Simulation summary

Calculations on an O atom (of a hydroxyl; neighbours Ga at 2.04 Å (which has 5 O), In at 2.23 Å (6 O), In at 2.32 Å (6 O); H at 0.969 Å; 0.97 Å from the defect) at interstitial H (charge -1; as a hydroxyl; nearest metals Ga at 2.5 Å, In at 2.7 Å, In at 2.9 Å, In at 2.9 Å and In at 3.0 Å) in amorphous In-Ga-Zn oxide (In:Ga:Zn = 3:2:1) with HSE06 on r²SCAN geometries (remark: such values missed their lab check; a learned potential made the glass; it may ionize in a larger cell; metals trap two of the electrons, and in HSE06 such forms are almost never as stable as charge +1; includes a lasting rearrangement of the glass) yield an oxygen-17 quadrupolar coupling C_Q of -6.67 MHz and an electric field gradient asymmetry parameter of 0.57.
Calculations on an O atom (bonded to 3 Ga; 1.55 Å from the defect) at an O vacancy with two H 3.4 and 5.8 Å away (charge +2; as one H on metal and a hydroxyl; the missing O was bonded to 2 Ga and 1 Zn; the metals nearest to the vacant site are Ga at 1.7 Å, Ga at 2.0 Å, Zn at 2.2 Å, Ga at 3.3 Å and Zn at 3.4 Å) in amorphous gallium zinc oxide with an atomic Ga:Zn ratio of 2:1 with LAK on r²SCAN geometries (remark: such values missed their lab check; a learned potential made the glass; includes a lasting rearrangement of the glass) yield an oxygen-17 quadrupolar coupling C_Q of 6.51 MHz.
With LAK on r²SCAN geometries, we obtain for an O atom (bonded to 2 In and 1 Ga; 2.92 Å from the defect) at an O vacancy holding one H (charge +1; as H on metal; the missing O was bonded to 2 In and 2 Ga; nearest metals Ga at 1.8 Å, Ga at 2.6 Å, In at 2.7 Å, Ga at 3.5 Å and Ga at 3.5 Å) in amorphous indium gallium oxide with an atomic In:Ga ratio of 2:1 (remark: such values missed their lab check; a learned potential made the glass; includes a lasting rearrangement of the glass) an oxygen-17 quadrupolar coupling C_Q of 4.97 MHz.
With HSE06 on r²SCAN geometries, we obtain for an O atom (bonded to 2 Ga and 1 Zn; 2.53 Å from the defect) at interstitial H (charge +1; as a hydroxyl; nearest metals Zn at 2.3 Å, Ga at 2.3 Å, Zn at 2.4 Å, Ga at 2.6 Å and Ga at 2.6 Å) in amorphous gallium zinc oxide with an atomic Ga:Zn ratio of 1:1 (remark: such values missed their lab check; a learned potential made the glass) an oxygen-17 quadrupolar coupling C_Q of 6.14 MHz.